Calculated properties

[transition-state theory on optB88-vdW//r2SCAN+rVV10] amorphous HfO2 with 6.7 OH per nm², carrying the product of Mo(cht)(CO)3 → Mo(cht)(CO)2* + CO, reaction Mo(cht)(CO)2* + H2 → MoH(CO)2(cht·H)*, 1.19 nm² cell, gas at 10 Pa (remark: not checked against measurements; a barrierless path may exist; a lower path may exist; one patch of a glass that a learned potential made; the precursor's own reaction is doubtful; the product can fall back, so it assumes a further step that takes 1 s; the reference surface relaxed to a lower form; the saddle may be that of another motion; the surface rearranged as it relaxed): log10(r_net / s⁻¹) per site at 150 °C, competing reactions neglected = -15.3, log10(r_net / s⁻¹) per site at 250 °C, competing reactions neglected = -14.4, log10(r_net / s⁻¹) per site at 350 °C, competing reactions neglected = -13.8, log10(r_net / s⁻¹) per site at 450 °C, competing reactions neglected = -13.4
[transition-state theory on r2SCAN+rVV10] bare W(110), reaction Ta(NtBu)(NMe2)3 → Ta(NtBu)(NMe2)2* + NMe2* (Ta(NtBu)(NMe2)3 = (tert-butylimido)tris(dimethylamido)tantalum) at a full inhibitor layer of butanethiol (bound by BuSH → C4H9S* + ½ H2; 6.1 per nm²), less one molecule per cell,, 1.48 nm² cell, gas at 10 Pa (remark: not checked against measurements; from a constrained structure, not a true saddle; the final products' energy is unknown; the reference layer relaxed to a lower form; with estimated vibrations): log10(r_net / s⁻¹) per site at 150 °C, competing reactions neglected = -71.6, log10(r_net / s⁻¹) per site at 250 °C, competing reactions neglected = -59.2, log10(r_net / s⁻¹) per site at 350 °C, competing reactions neglected = -50.8
[transition-state theory on rev-vdW-DF2//r2SCAN+rVV10] bare Ru(0001), reaction [C4H9S]* + Al(iBu)3 → iBu* + [C4H9S]Al(iBu)2 (Al(iBu)3 = triisobutylaluminium) at a full inhibitor layer of butanethiol (bound by BuSH → C4H9S* + ½ H2; 5.7 per nm²), 1.57 nm² cell, gas at 10 Pa (remark: not checked against measurements; a surface atom is drawn up, over an unknown barrier; an inhibitor lifts off the surface, over an unknown barrier; from a constrained structure, not a true saddle; the final products' energy is unknown; with estimated vibrations): log10(r_net / s⁻¹) per site at 150 °C, competing reactions neglected = -59.3, log10(r_net / s⁻¹) per site at 250 °C, competing reactions neglected = -48.5, log10(r_net / s⁻¹) per site at 350 °C, competing reactions neglected = -41.1
[transition-state theory on rev-vdW-DF2//r2SCAN+rVV10] clean TiN (100) facet, reaction [C4H9S]* + ZrCp(NMe2)3 → NMe2* + [C4H9S]Zr(C5H5)(NMe2)2 (ZrCp(NMe2)3 = (cyclopentadienyl)tris(dimethylamido)zirconium) at a full inhibitor layer of butanethiol (bound by BuSH → C4H9S* + ½ H2; 5.6 per nm²), at a gas pressure of 10 Pa, in a 1.78 nm² simulation cell (remark: not checked against measurements; a structure isn't fully relaxed; from a constrained structure, not a true saddle; the final products' energy is unknown; the reference layer relaxed to a lower form; with estimated vibrations): log10(r_net / s⁻¹) per site at 150 °C, competing reactions neglected = -95.4, log10(r_net / s⁻¹) per site at 250 °C, competing reactions neglected = -78.6, log10(r_net / s⁻¹) per site at 350 °C, competing reactions neglected = -67.1
[transition-state theory on ωB97M-V//r2SCAN+rVV10] dried amorphous SiO2 with 1.4 × 10¹⁴ free OH/cm² and strained, exposed surface Si, reaction [C6H5N]H* + Ru(EtCp)2 → [C6H5N]Ru(EtCp)* + EtCpH (Ru(EtCp)2 = bis(ethylcyclopentadienyl)ruthenium) at a full inhibitor layer of aniline (bound by aniline → C6H6N* + H*; 1.4 per nm²), at a gas pressure of 10 Pa, in a 1.45 nm² simulation cell (remark: not checked against measurements; one patch of a glass that a learned potential made; the slab has a lower form; with estimated vibrations): log10(r_net / s⁻¹) per site at 150 °C, competing reactions neglected = -30.3, log10(r_net / s⁻¹) per site at 250 °C, competing reactions neglected = -25.1, log10(r_net / s⁻¹) per site at 350 °C, competing reactions neglected = -21.6
[transition-state theory on optB88-vdW//r2SCAN+rVV10] Cu (111), bare, reaction AlEt3 → AlEt2* + Et* (AlEt3 = triethylaluminium) at a full inhibitor layer of aniline (bound by aniline → C6H6N* + ½ H2; 5.4 per nm²), at a gas pressure of 10 Pa, in a 1.48 nm² simulation cell (remark: not checked against measurements; a structure isn't fully relaxed; a surface atom is drawn up, over an unknown barrier; an inhibitor lifts off the surface, over an unknown barrier; from a constrained structure, not a true saddle; includes a rearrangement of the surface; the final products' energy is unknown; the inhibitors move aside, over an unknown barrier; with estimated vibrations): log10(r_net / s⁻¹) per site at 150 °C, competing reactions neglected = -39.8, log10(r_net / s⁻¹) per site at 250 °C, competing reactions neglected = -32.5, log10(r_net / s⁻¹) per site at 350 °C, competing reactions neglected = -27.6
[transition-state theory on HSE06-D3(BJ)//r2SCAN+rVV10] amorphous MoO3 with 4.1 OH/nm² (model of the native oxide on Mo), reaction [C2H5O]* + HfCl4 → Cl* + [C2H5O]HfCl3 at a full inhibitor layer of ethanol (bound by EtOH + OH* → C2H5O* + H2O; 3.4 per nm²), less one molecule per cell,, at a gas pressure of 10 Pa, in a 1.46 nm² simulation cell (remark: not checked against measurements; in the adsorbed product the ligand only bridges to the surface; no saddle was found; one patch of a glass that a learned potential made; other bonds change too; the product can fall back, so it assumes a further step that takes 1 s; the products lie above the transition state; with estimated vibrations): log10(r_net / s⁻¹) per site at 150 °C, competing reactions neglected = 1.9, log10(r_net / s⁻¹) per site at 250 °C, competing reactions neglected = 4.0, log10(r_net / s⁻¹) per site at 350 °C, competing reactions neglected = 4.0